Computed values

crystal & symmetry & system & functional & remark & E$_{surf}$ [J/m²] & expt. \\
\hline
Cd$_{3}$Zn$_{2}$Se$_{2}$Te$_{3}$(100) & Imm2 & 8.7 Å film & r2SCAN+rVV10 & - & 0.37 & - \\
InAl4As2Sb3 & Cm & (010) surface, 4.3 Å film & r2SCAN+SOC & doubtful: it includes the strain energy of another functional's geometry & 0.51 & - \\
V4CrMn & P4/mmm & (110) surface, 4.1 Å film & r²SCAN & - & 3.11 & - \\
Ti$_{6}$NO$_{2}$(11$\bar{2}$0) & P$\bar{3}$1m & 7.7 Å film & r2SCAN+D3(BJ) & - & 3.24 & - \\
Ir$_{3}$CuAl$_{4}$(110) & P4/mmm & 8.4 Å film & r²SCAN & - & 1.90 & - \\
Fr$_{2}$PdH$_{6}$(110) & Fm$\bar{3}$m & 12.8 Å film & r2SCAN+rVV10+SOC & doubtful: it includes the strain energy of another functional's geometry & 0.22 & - \\
GaAlAsSb(100) & Pmm2 & 18.8 Å film & WC & doubtful: it includes the strain energy of another functional's geometry & 0.68 & - \\
RbAlPH(11$\bar{2}$0) & P6$_{3}$mc & 5.9 Å film & WC & doubtful: it includes the strain energy of another functional's geometry & 0.59 & - \\
CuSnSb(11$\bar{2}$0) & P3m1 & 6.1 Å film & r²SCAN & - & 0.48 & - \\
CdZnS2 & I-42d & (110) surface, 6.0 Å film & PBEsol & - & 0.50 & - \\
LaAgSeTe(11$\bar{2}$0) & R$\bar{3}$m & 11.8 Å film & r2SCAN+rVV10 & - & 0.59 & - \\
MgCuP(10$\bar{1}$0) & P6$_{3}$mc & 10.2 Å film & LDA & doubtful: it includes the strain energy of another functional's geometry & 1.14 & - \\
Ni$_{2}$AgAl$_{3}$(11$\bar{2}$0) & P3m1 & 6.9 Å film & r²SCAN & - & 1.41 & - \\
Pb$_{3}$Sn$_{2}$SeTe$_{4}$(001) & I4/mmm & 15.8 Å film & r²SCAN & - & 0.23 & - \\
TaNb4Ga3 & I4/mcm & (101) surface, 4.5 Å film & PET-OMAD-S (machine-learned potential) & - & 2.11 & - \\
Ta$_{2}$WN$_{3}$(11$\bar{2}$0) & P$\bar{6}$m2 & 8.7 Å film & LDA & doubtful: it includes the strain energy of another functional's geometry & 3.06 & - \\
Cu$_{2}$Ge$_{3}$O$_{8}$(100) & C2/m & 14.4 Å film & HSE06 & not the ground state & 0.55 & - \\
Rb$_{5}$H$_{3}$Cl$_{2}$(010) & C2/m & 8.7 Å film & PBEsol & doubtful: the cells may differ in a second way, such as a distortion that only some of them made, so their differences needn't come from the stated change & 0.21 & - \\
BaWN$_{3}$(010) & C2/m & 7.7 Å film & mBEEF & doubtful: it includes the strain energy of another functional's geometry & 0.60 & - \\
InAl$_{4}$PSb$_{4}$(100) & I$\bar{4}$ & 9.6 Å film & PBEsol & - & 0.88 & - \\
Nb$_{4}$CrSi$_{3}$(101) & I4/mcm & 10.9 Å film & SOGGA & doubtful: it includes the strain energy of another functional's geometry & 2.79 & - \\
V$_{4}$AuAlC$_{2}$(11$\bar{2}$0) & P$\bar{6}$m2 & 4.3 Å film & PET-MAD-S 1.6 (machine-learned potential) & - & 2.69 & - \\
Ag$_{4}$Sn(101) & I4/m & 3.5 Å film & SevenNet-l3i5 (machine-learned potential) & - & 0.83 & - \\
HfGeO4 & Cmmm & (010) surface, 9.9 Å film & r²SCAN & - & 1.52 & - \\
Nb8Ru & I4/mmm & (101) surface, 9.2 Å film & HSE06 & doubtful: it includes the strain energy of another functional's geometry & 2.66 & - \\
LaPdNiSb$_{2}$(100) & P4/nmm & 9.1 Å film & LDA & doubtful: it includes the strain energy of another functional's geometry & 1.07 & - \\
Mo$_{2}$GaC(11$\bar{2}$0) & R3m & 7.5 Å film & r²SCAN & - & 2.30 & - \\
Au$_{2}$Pd$_{3}$Sn$_{2}$(100) & C2/m & 9.0 Å film & PBEsol & - & 1.31 & - \\
La5Ir2Zn5 & C2/m & (100) surface, 17.2 Å film & HSE12s & doubtful: it includes the strain energy of another functional's geometry & 0.89 & - \\
V10Mo & C2/m & (100) surface, 10.6 Å film & r²SCAN & - & 2.90 & - \\
CdO & P63/mmc & (0001) surface, 9.5 Å film & WC & doubtful: it includes the strain energy of another functional's geometry & 0.55 & CdO (Fm-3m): mean surface energy = 0.5 J/m² (rough surface enthalpy from heat of dissolution of powder, heat of solution calorimetry) \\
CsHIF$_{7}$(010) & P$\bar{1}$ & 15.5 Å film & HSE06 & - & 0.11 & - \\